Calculated properties

- tetragonal ZnRu5W2B2 (P4/mbm): DFT (r2SCAN) heat of formation -0.24 eV atom⁻¹
- tetragonal ZnRh2Ti (P4/mmm): DFT (r2SCAN) heat of formation -0.80 eV atom⁻¹
- trigonal ScMgNaBr6 (P-31c): r²SCAN+rVV10 heat of formation -1.83 eV atom⁻¹
- trigonal BiAu8Ca3 (P3m1): DFT (r2SCAN) heat of formation -0.56 eV atom⁻¹
- trigonal BaSbAsO6 (P312): DFT (r2SCAN) heat of formation -1.98 eV atom⁻¹
- tetragonal AlGaPt2Y (I-4m2): DFT (r2SCAN) heat of formation -1.11 eV atom⁻¹
- monoclinic C10H18O6 (P21/c): r²SCAN+rVV10 heat of formation -0.47 eV atom⁻¹
- Y8SnGe5 (I-4): DFT (r2SCAN) heat of formation -0.98 eV atom⁻¹